At the MACE-MPA-0 (machine-learned potential) level, a neutral Al vacancy (Vac_{Al}) in V2AlN (R-3m, No. 166) (28-site supercell, all Δμ = 0 relative to the elemental phases) shows a defect formation enthalpy ΔHf of 1.65 eV.

According to DFT-PBEsol, a neutral Fe-on-Yb antisite (Fe_{Yb}) in C15 YbFe2 (in the ytterbium-rich limit, using a cell of 24 atoms) has a defect formation enthalpy ΔHf of 0.55 eV.

According to DFT-HSE06, a neutral Cd vacancy (V_{Cd}) (site 1 of 2) in Mg3Cd2HgTe6 (Cm, No. 8) (36-site supercell, all Δμ = 0 relative to the elemental phases) (remark: doubtful: it includes the strain energy of another functional's geometry) has a defect formation enthalpy ΔHf of 3.73 eV.

At the PET-MAD-S 1.6 (machine-learned potential) level, the neutral Mg self-interstitial (Mg_{i}) in Mg2Ag5Cu (Pbam, No. 55) (32-site supercell, all Δμ = 0 relative to the elemental phases) (remark: doubtful: a label or description may not fit the structure that was computed) shows a defect formation enthalpy ΔHf of 1.65 eV.

At the r2SCAN+SOC level, a neutral Zr vacancy in HfZrCS (R3m) (28-atom cell, from the pure elements) (remark: doubtful: it includes the strain energy of another functional's geometry) shows a defect formation enthalpy ΔHf of 4.69 eV.

According to DFT-r2SCAN, a neutral S vacancy (Vac_{S}) (site 5 of 5) in W3VS5Se3 (P3m1, No. 156) (36-site supercell, all Δμ = 0 relative to the elemental phases) (remark: doubtful: it includes the strain energy of another functional's geometry) has a defect formation enthalpy ΔHf of 3.42 eV.

According to DFT-r2SCAN, a neutral Ni-on-La antisite (Ni_{La}) in MgLa2Ni4Ge3 (P-4m2, No. 115) (30-site supercell, all Δμ = 0 relative to the elemental phases) has a defect formation enthalpy ΔHf of 4.11 eV.

According to DFT-PBEsol, a neutral Si vacancy (V_{Si}) (site 3 of 5) in SnSi5C4Ge2 (Pm, No. 6) (24-site supercell, all Δμ = 0 relative to the elemental phases) has a defect formation enthalpy ΔHf of -0.88 eV.

At the DFT-HSE06 level, a neutral B vacancy (Vac_{B}) (7-fold site) in VB3 (C2/m, No. 12) (in the vanadium-rich limit, using a cell of 24 atoms) (remark: doubtful: it includes the strain energy of another functional's geometry) shows a defect formation enthalpy ΔHf of 2.19 eV.

At the optB88-vdW level, a neutral Pd vacancy (V_{Pd}) (8-fold site) in Sr2Pd3InSn4 (P-4m2, No. 115) (30-site supercell, all Δμ = 0 relative to the elemental phases) (remark: doubtful: it includes the strain energy of another functional's geometry) shows a defect formation enthalpy ΔHf of 1.07 eV.

According to PET-OMAD-S (machine-learned potential), a neutral S vacancy (V_{S}) (site 3 of 3) in a sheet of Sn4TeS7 (36-site supercell, all Δμ = 0 relative to the elemental phases) has a defect formation enthalpy ΔHf of 1.57 eV.

According to DFT-HSE06, a neutral S vacancy (V_{S}) (site 2 of 5) in CdZn4S5 (Cm, No. 8) (30-site supercell, all Δμ = 0 relative to the elemental phases) (remark: doubtful: it includes the strain energy of another functional's geometry) has a defect formation enthalpy ΔHf of 3.42 eV.